{"compound": "ZnTiMo(PO4)3", "space_group": "R3c", "method": "r2SCAN+U", "largest on-site spin moment (sphere-integrated) [μ_B]": 1.66, "mean spin-splitting energy over the uppermost 1 eV of the occupied bands [eV]": 0.002, "mean spin splitting ⟨ΔEs⟩ of the empty bands (lowest 1 eV) [eV]": 0.002, "energy of the lowest competing magnetic order relative to the lowest altermagnetic order [meV per magnetic atom]": 0.2}